DFT results

two-atom system of uncharged Cu and Se in free space, energy: CM frame, scattering: classical, potential: repulsive part, state: lowest found by scalar-relativistic PBE0 (remark: not checked against measurements) → transport cross section at 100 eV 3.60 Å², transport cross section at 300 eV 2.32 Å², transport cross section at 1000 eV 1.30 Å², transport cross section at 3000 eV 0.661 Å²
amorphous InGaZnO4, In atom (bonded to 5 O and 1 H; to 5 O without the defect; 2.16 Å from the defect) at interstitial H (charge -1; as H on metal; nearest metals Zn at 1.7 Å, Zn at 1.8 Å, In at 2.2 Å, Zn at 2.5 Å and In at 3.2 Å) by r2SCAN (remark: not checked against measurements; a learned potential made the glass; usually not the lowest form at this charge; without the cell's charged background, about 0.2 eV higher per unit of positive charge; with the core hole its sign may differ) → ΔEB(In 1s, initial state) with respect to the pristine-film In average 0.28 eV, initial-state In 1s core-level binding energy shift relative to the same atom in the defect-free structure -0.03 eV
amorphous Si3N4 surface with 4.3 NH2 nm⁻² and 4.3 NH nm⁻², (2,4-dimethylpentadienyl)(ethylcyclopentadienyl)ruthenium adsorbed on a full inhibitor layer of acetic acid (bound by AcOH + NH2* → C2H3O2* + NH3; 4.3 per nm²), in-plane cell area 1.16 nm² by r²SCAN+rVV10 (remark: not checked against measurements; one patch of a glass that a learned potential made; the slab has a lower form) → molecular adsorption energy, E(surface + molecule) − E(surface) − E(molecule) -0.96 eV
bond scission of adsorbed PFO that gives PF* and O* on rhodium (111) by rev-vdW-DF2 (remark: not checked against measurements) → reaction energy with each species adsorbed separately 0.05 eV
AlN:Ca,Zr (16.7 and 16.7 cat%, respectively), layered hexagonal structure with the layers fixed flat, stress-free, Al32Ca8Zr8N48 SQS supercell, one configuration by PBEsol (remark: not checked against measurements) → lattice parameter a 3.488 Å, c-axis lattice constant 4.398 Å
pristine W(110), Cl atom (in C10H9ClHf; bonded to Hf, and to 2 W of the surface) of reacted HfCp2Cl2 (split into C10H9ClHf (on W), H (on W) and Cl (on W)), adsorbate coverage of 0.88 per nm² by r²SCAN on r²SCAN+rVV10 geometries (remark: other products may be lower) → ground-state Bader charge of Cl -0.68 e, Bader charge of Cl with the core hole (hole charge included) -0.12 e, extra electrons in the adsorbate's Bader volumes with the core hole relative to the ground state (overestimate of charge transfer) 0.62
amorphous HfO2 with 6.7 OH per nm², reaction O-[C5H13O2Si]* + Hf(OtBu)4 → O-Hf(OtBu)3* + [C5H13O2Si]OtBu* (Hf(OtBu)4 = tetrakis(tert-butoxo)hafnium) at a full inhibitor layer of trimethoxy(propyl)silane (bound by Si(nPr)(OMe)3 + H* → SiC5H13O2* + CH4O; 2.5 per nm²), 1.19 nm² cell by HSE06-D3(BJ)//r²SCAN+rVV10 (remark: not checked against measurements; a higher saddle may lie on the way; an unconfirmed saddle; one patch of a glass that a learned potential made) → transition-state level, with the zero of energy at the separated reactants 2.45 eV
gaseous MnMe(CO)4, name: tetracarbonyl(methyl)manganese by B2GP-PLYP-D3(BJ)//ωB97X-D3(BJ) (remark: not checked against measurements; spin-contaminated) → adiabatic electron affinity 1.82 eV, vertical detachment energy (VDE) of the anion 2.09 eV
wurtzite AlN(0001) thin-film capacitor with its top and bottom Rh(001) electrodes shorted together, sharp-interface monodomain model, 8 cation planes numbered from tail to head of P, Rh (fcc, Fm-3m) strained to the film's in-plane cell by r²SCAN+rVV10 (remark: not checked against measurements) → average Bader charge of the cations in cation plane 7 2.39 e, average Bader charge of the cations in cation plane 8 2.29 e
H2PO4⁻-mediated In–O bond scission in the In2O3 model cluster In(OH)2(H2O)-OIn(OH)2(H2O) in water, plus 3 explicit H2O, etchant conc. 1 M, route beginning with attachment of the incoming group to the metal by B3LYP-D4/C-PCM (remark: this method missed its lab check; the metal has fewer neighbors than in many solids, so may react far more easily than its film; the metal may hold too few waters; ωB97M-V's barriers on metals are below measured ones; forms with a further bridge, which can be much lower, were left out) → ΔG(lower → upper point) at T = 25 °C using the barrier-determining pair from ωB97M-V 44.1 kJ/mol
gas-phase reaction Mo(NEt2)6 → MoH(NEt2)5 + EtN=CHMe by r²SCAN-D4//PBE0-D3(BJ) (remark: not checked against measurements; a species has a lower, rearranged form) → molar enthalpy of reaction, Δ_rH_m, at 298 K 116.9 kJ/mol
clean (100) surface of TiN, In atom (bonded to 3 C, and to N of the surface) of intact adsorbed InMe3, adsorbate coverage of 0.86 per nm² by r²SCAN+rVV10 → shortest In-C bond distance 2.19 Å, maximum In–C bond length 2.22 Å, In–N bond length to the surface 2.33 Å, height relative to the topmost heavy atom of the surface before adsorption 2.4 Å
two-atom system of uncharged Cr and Co in free space, for the lowest-energy unrestricted determinant found by scalar-relativistic r²SCAN → ⟨S²⟩ at 0.5 Å 0.76, ⟨S²⟩ at 0.6 Å 3.75, ⟨S²⟩ at 0.7 Å 3.77, ⟨S²⟩ at 0.8 Å 3.77, ⟨S²⟩ at 0.9 Å 3.79, ⟨S²⟩ at 1 Å 3.80
oxidative addition reaction RhCl(CO) + HI → RhHClI(CO) in the gas phase by PW6B95-D3(BJ)//ωB97X-D3(BJ) (remark: the same calculation in ωB97M-V missed its lab check on activation energies; part of the path wasn't followed, so the barrier may be higher) → transition-state enthalpy at 298 K (relative to the separated reactants, triplet path) -20.5 kJ/mol
diamond cubic Si (Fd-3m), interstitial N next to interstitial N, charge 0, C2h symmetry, local vibrational mode: the 5th highest of 8, mostly of atoms other than the defect's N and N by r2SCAN → harmonic vibrational frequency 613 1/cm, harmonic wavenumber ν̃ with both of the defect's nitrogen-14 atoms replaced by nitrogen-15 612 1/cm
two-atom system of uncharged He and Sr in free space, lowest-energy electronic solution found by scalar-relativistic r²SCAN → ε_HOMO(R = 3.5 Å) -3.49 eV, ε_HOMO(R = 3.75 Å) -3.52 eV
quartz (silica) (P3_221), Ga_Si-N_O associate, charge +1, spin 1/2, about C1 symmetry, nucleus: O with 2 Si at 1.58 to 1.61 Å, 3.55 Å from the atom with the most spin by DD-PBE0 on HSE06 geometries → isotropic part of the ¹⁷O hyperfine tensor -1.48 MHz, b(¹⁷O) in A∥ = a + 2b -1.49 MHz, ¹⁷O nuclear quadrupole coupling e²Qq/h -5.37 MHz, ∫(ρ↑ − ρ↓) dV over the atom's Voronoi cell 0.006 electrons
N2/Ti(0001), clean surface, coverage 0.84 × 10¹⁴ cm⁻², molecular state by r²SCAN+rVV10 (remark: the slab's magnetism is unchecked; the slab's magnetism is probably much exaggerated) → energy cost of deforming the surface to its adsorbed geometry 0.41 eV, E_def(adsorbate) 2.65 eV, interaction energy (E_int) of the distorted fragments, adsorbate and surface -6.92 eV, non-local van der Waals contribution to the adsorption energy -0.18 eV, ZPE change on adsorption 0.05 eV, highest harmonic ν̃ of the adsorbate 1137 1/cm
antipolar HfO2 (orthorhombic, Pbca, No. 61) with cation-site occupancies of 6.25% La and 6.25% Y and a compensating O-site vacancy fraction of 3.12%, stress-free, Hf28La2Y2O62 SQS supercell, one configuration by PBEsol (remark: not checked against measurements) → smallest of the three pseudocubic lattice parameters 5.047 Å, intermediate pseudocubic lattice constant 5.126 Å, longest pseudocubic axis 5.260 Å
amorphous Ga-Zn mixed oxide with a molar Ga-to-Zn ratio of 1:5, O atom (bonded to 4 Zn at 1.95 to 2.04 Å), undefected host, quenched structure no. 1 by r²SCAN with semicore states (remark: such values missed their lab check; a learned potential made the glass) → ¹⁷O quadrupolar coupling constant C_Q 1.87 MHz
gaseous Mo(OH), name: hydroxomolybdenum by binary-encounter-Bethe (BEB) theory on Hartree-Fock orbitals with an ωB97M-V threshold (remark: not checked against measurements; Hartree-Fock's electronic state may differ from DFT's) → total ionization cross section at an incident electron energy of 8 eV 0.0980 Å², total ionization cross section at an incident electron energy of 10 eV 0.508 Å², total ionization cross section at an incident electron energy of 12 eV 1.14 Å², total ionization cross section at an incident electron energy of 15 eV 2.24 Å², total ionization cross section at an incident electron energy of 20 eV 3.86 Å², total ionization cross section at an incident electron energy of 30 eV 5.79 Å²
zinc-blende Si0.5Ge0.5 (F-43m), Vac_Ge-Vac_Si associate, an ordered alloy, charge -2, spin 1, about Cs symmetry, nucleus: Si with 4 Ge at 2.40 to 2.42 Å, 8.06 Å from the atom with the most spin, mean of 2 alike by DD-PBE0 on HSE06 geometries → ∫(ρ↑ − ρ↓) dV over the atom's Voronoi cell 0.017 electrons
a free-standing (101) film of 5 cation layers cut from tetragonal (P42/nmc) Hf0.5Zr0.5O2, indexed on a 3.6 × 3.6 × 5.2 Å cell, Hf and Zr in alternate planes, with 1 H2O taken up on each face per 45 Å² cell by r²SCAN+rVV10 (remark: this method missed its lab check) → γ_surf (mean of both faces, relative to the crystal and free H2O at 0 K) 0.86 J m⁻², energy of adsorption on the initially bare film, per H2O (negative when energetically favoured) -1.810 eV
the gas-phase dissociative electron attachment e⁻ + Si(SiCl3)Cl2 → SiCl2 + SiCl3⁻ by CCSD(T)//ωB97X-D3(BJ) (remark: not checked against measurements) → reaction threshold energy from thermochemistry at 0 K -1.38 eV
the aqueous oxidation of the Si-Ge bond of SiH2(GeH3)-GeH3 (a cluster model of SiGe) by ClO⁻, 3 further explicit waters, etchant at 1 mol/L, multistep oxidation by r²SCAN-D4/SMD//B3LYP-D4 (remark: this method missed its lab check; ωB97M-V's barriers for Ge and SiGe are far above those from measured etch rates) → ΔG‡ at 25 °C (maximum rise in G from the reactants or any prior minimum) 45.8 kJ/mol, per-bond log10 TST rate (rate in s⁻¹) for 1 M etchant at T = 25 °C 4.8
gas-phase dissociative ionization e⁻ + GeMe(SiH3) → Ge(SiH3)⁺ + CH3 + 2 e⁻ by B2GP-PLYP-D3(BJ)//ωB97X-D3(BJ) (remark: not checked against measurements) → reaction threshold energy from thermochemistry at 0 K 10.09 eV
(CH3)3CNH2–MoSi2(110) adsorption system (tetragonal substrate, molybdenum/silicon surface termination) by rev-vdW-DF2 → d_min(N–Mo), adsorbate N to surface Mo 2.38 Å, maximum C–C bond distance in the adsorbate 1.54 Å, C-N bond length of the adsorbed species 1.51 Å
iridium (Fm-3m), C–vacancy complex, exposed to CH4 and H2 at 1 bar each, equilibrium vacancy population, compound formation suppressed by r2SCAN (remark: not checked against measurements) → log₁₀ solubility of C (C/host atomic ratio) at 100 °C -51.0, log₁₀ solubility of C (C/host atomic ratio) at 400 °C -25.6, log₁₀ solubility of C (C/host atomic ratio) at 800 °C -13.6
oxygen vacancy near the a-SiO2/a-InGaZnO4 interface (model 2), 5.4 Å into the amorphous SiO2 from interface 1, total charge 0, reaction: Si-Si + H2 → Si-H + H-Si by r2SCAN (remark: one path at one site in one model; may include a change elsewhere in the stack; only H's modes are counted; not checked against measurements) → zero-point vibrational energy (ZPVE) correction to the forward barrier height, with H 0.023 eV, zero-point vibrational energy (ZPVE) correction to the forward barrier height, deuterium case 0.017 eV, ΔZPE of the reverse barrier with hydrogen -0.111 eV, zero-point energy correction to the reverse barrier for deuterium -0.078 eV, ZPE(final state) − ZPE(initial state), H isotope 0.134 eV, zero-point energy correction to the reaction energy, with deuterium 0.095 eV
the aqueous cleavage of the Si-O bond of Si(OH)2-O in the ring Si(OH)2O(Si(OH)2O)3 (a cluster model of SiO2) by H3PO4, 3 further explicit waters, etchant at 1 mol/L, associative path by B3LYP-D4/C-PCM (remark: this method missed its lab check) → ΔG(lower → upper point) at T = 25 °C using the barrier-determining pair from ωB97M-V 78.6 kJ/mol
calcium fluoride (Fm-3m), H_F by DD-RSH-CAM → shortest H–F separation, defect charge +2 1.10 Å, distance of the H atom from the lattice site, charge +2 1.44 Å, shortest H–Ca separation, defect charge 0 2.37 Å, distance of the H atom from the lattice site, charge 0 0.01 Å, shortest H–Ca separation, defect charge -2 2.46 Å, distance of the H atom from the lattice site, charge -2 2.23 Å
diamond-cubic Ge (Fd-3m), vacancy of Ge next to interstitial F, net spin 2 μB at charge -1 and 1 μB at charge -2 by HISS (remark: the spin is unsure; such values missed their lab check) → vertical emission energy for radiative electron capture at charge state -1 0.13 eV, E_opt (vertical), electron photoionization to the conduction band from charge -2 0.44 eV, Eem for hole capture at q = -2 (vertical, if radiative) 0.63 eV, E_abs for hole photoemission to the valence band from q = -1 (vertical) 0.93 eV